Computed values

α-Ga2O3 (R-3c), interstitial H, charge +1, no free-carrier scattering, 1e20 defects/cm³, averaged over directions / r2SCAN + T-matrix and Boltzmann transport (remark: this method missed its lab check on dopants that give free carriers; the defect's scattering is probably a little low) / lattice thermal conductivity reduction at room temperature: 6.1 % / defect contribution to the thermal resistivity at room temperature: 4.0 m K/kW